Computed values

| Crystal | Case | Method | Remark | Result |
|---|---|---|---|---|
| perovskite BaZrO3 with 2 La for Ba and 1 Ba vacancy in 8 formula units | lowest arrangement found, stress-free, space group Pm, pseudocubic axes a ≤ b ≤ c, single domain at 0 K and fixed strain | DFT (LDA) | the same calculation in r2SCAN+rVV10 missed its lab check; the cell is polar, so this may be a frozen ferroelectric's response | lowest principal static k-value 32.8; median eigenvalue of the static permittivity tensor εs 33.3; ε_static (largest eigenvalue) 51.9 |
| amorphous Ga-Zn-O with Ga:Zn = 1:5 | O atom (of a hydroxyl; neighbours Zn at 1.98 Å (which has 4 O), Zn at 2.07 Å (5 O), Zn at 2.40 Å (5 O); H at 0.977 Å; 0.98 Å from the defect) at interstitial H (charge +1; as a hydroxyl; nearest metals Zn at 2.4 Å, Zn at 2.5 Å, Zn at 2.6 Å, Zn at 2.8 Å and Zn at 2.8 Å), convolved with a 1 eV broadening function, energies calibrated on the observed peak of ZnO | LAK with a full core hole on r²SCAN geometries | such values missed their lab check; a learned potential made the glass | O K-edge XANES onset energy at σ = 0.25 Mb 533.36 eV; absorption-weighted mean photon energy ⟨E⟩ at the O K edge from 528 to 548 eV 539.48 eV; energy position of peak 1 of 3 in the O K-edge X-ray absorption near-edge structure 535.8 eV; O K-edge NEXAFS peak energy (2nd peak out of 3) 543.0 eV; O K-edge photoabsorption peak location (no. 3 of 3) 546.8 eV |